First-principles data

Compound	Symmetry	Theory	Remark	Result
HfGaZn	Imma	r2SCAN meta-GGA	-	electron-phonon coupling constant λ 0.285; electrons' mean free path at 300 K 6.723 nm
Ga₃NAs₂	P3m1	revTPSS	-	density of states within about 0.2 eV of the Fermi level 0.100 states/eV per atom
ScPt₃Al₂	P4/mmm	HSE06 hybrid DFT	-	theoretical band gap 0.00 eV
InGa₄Bi₅	I-4m2	HSE06 hybrid DFT	without LO-TO splitting	highest zone-center phonon 194 cm-1
Be₂Zn₂Se₃S	Cm	DD-RSH-CAM	-	theoretical band gap 4.01 eV
ScRuCo₂C	P4/mmm	r2SCAN meta-GGA	without LO-TO splitting	highest zone-center phonon 569 cm-1
Zr₂SSe₂Te	P3m1	HISS+SOC	-	theoretical band gap 0.00 eV
YRu₂In₂C	P4/mmm	r2SCAN meta-GGA	-	density of states within about 0.2 eV of the Fermi level 0.502 states/eV per atom; Drude plasma energy (mean over directions) 3.620 eV; Drude plasma energy (in the basal plane) 3.235 eV; Drude plasma energy (along c) 4.288 eV; resistivity times mean free path, ρλ (mean over directions) 15.25 10⁻¹⁶ Ω m²; resistivity times mean free path, ρλ (in the basal plane) 18.70 10⁻¹⁶ Ω m²
SnGe₄O₉	C2	HSE06 hybrid DFT	-	theoretical band gap 4.67 eV
Al₂C	P-3m1	MS0	-	density of states within about 0.2 eV of the Fermi level 0.298 states/eV per atom
LuSnSbO₆	P312	DFT (PBEsol)	-	theoretical smallest direct gap 2.850 eV
Au₂HgSiS₃Te	Cm	HSE06 hybrid DFT	-	density 6.639 g/cm³; mean distance to the nearest neighbour 2.298 Å; lattice constant a 9.476 Å; lattice constant b 7.638 Å; lattice constant c 7.274 Å; β of the conventional cell 126.5 °